First-principles data

PBE+D3(BJ) gives SnSi₅C₄Ge₂ in No. 156 (+3% biaxial strain in the (10-10) plane, other dimensions held) a density of states within about 0.4 eV of the Fermi level of 0.183 states/eV per atom.